Calculations on a Zn atom (bonded to 4 O; to 5 O without the defect; 3.71 Å from the defect) at an O vacancy holding one H (charge +1; as H on metal; the missing O was bonded to 1 In, 1 Ga and 2 Zn; nearest metals Ga at 1.9 Å, In at 2.2 Å, Zn at 2.3 Å, Zn at 2.5 Å and Zn at 3.6 Å) in amorphous InGaZnO4 (cooled at 270 K/ps) with r2SCAN (remark: not checked against measurements; a learned potential made the glass; includes a lasting rearrangement of the glass; without the cell's charged background, about 0.2 eV higher per unit of positive charge; with the core hole its sign may differ) yield an initial-state Zn 1s binding-energy shift (relative to its element's mean in the defect-free film) of 0.36 eV and an initial-state Zn 1s binding-energy shift (relative to the same atom without the defect) of 0.09 eV.

With r2SCAN, we obtain for a Zn atom (neighbours O at 1.90, 2.03 and 2.03 Å; H at 1.68 Å; nearest metal In at 2.84 Å; 1.68 Å from the defect) at interstitial H (charge -1; as H on metal; nearest metals Zn at 1.7 Å, In at 2.0 Å, Zn at 2.5 Å, Ga at 3.1 Å and Zn at 3.1 Å) in a-InGaZnO (In:Ga:Zn = 1:1:2) (remark: not checked against measurements; a learned potential made the glass; usually not the lowest form at this charge; without the cell's charged background, about 0.2 eV higher per unit of positive charge; with the core hole its sign may differ) an initial-state Zn 1s binding-energy shift (relative to its element's mean in the defect-free film) of 0.18 eV and an initial-state Zn 1s binding-energy shift (relative to the same atom without the defect) of -0.10 eV.